Within MACE-MPA-0+D3(BJ) (machine-learned potential), Ga₃AlN₃P (Imm2) (Cm-ordered, unlike-pair fraction 42%) is found to have a polycrystalline P-wave velocity of 6.263 km/s, an aggregate shear-wave velocity VS of 3.445 km/s and a Debye temperature derived from elastic moduli of 485.1 K.